{"compound": "Sc6Al2N", "space_group": "Fm-3m", "method": "PBEsol", "density of states N(E) averaged over approximately E_F ± 0.4 eV [states/eV per atom]": 0.832, "VRH shear modulus G [GPa]": 58.36, "VRH-averaged elastic modulus E [GPa]": 141.8, "second-order elastic constant C11 [GPa]": 141.0, "second-order elastic constant C12 [GPa]": 53.98, "second-order elastic constant C44 [GPa]": 71.07}
{"compound": "LaPt₃PdB", "space_group": "P-31m, trigonal", "system": "neutral vacancy on the boron sublattice, 36-site supercell", "method": "PBEsol", "density of states N(E) averaged over approximately E_F ± 0.4 eV [states/eV per atom]": 0.382}
{"compound": "Pt₂Ni₃Cu₅", "space_group": "P-6m2, hexagonal", "method": "optB86b-vdW", "density of states N(E) averaged over approximately E_F ± 0.4 eV [states/eV per atom]": 0.980}
{"compound": "Ni₂Cu₃Al₃", "space_group": "P-62m, hexagonal", "method": "PBEsol", "density of states N(E) averaged over approximately E_F ± 0.4 eV [states/eV per atom]": 0.296}